[r²SCAN+rVV10] OH-terminated anatase TiO2(001) (4.7 terminal OH nm⁻²), surface O atom (bonded to Ti, and to Zr of the adsorbate; 0.3 Å above the adsorbate-free surface's top heavy atom) beside the adsorbed product of the step O-H* + Zr(NMe2)4 → O-Zr(NMe2)3* + HNMe2, 0.78 nm⁻² coverage (remark: the real surface's full reconstruction is left out; the product may have lower forms): oxygen–titanium bond length = 1.85 Å, O–Zr(ads) bond length = 1.98 Å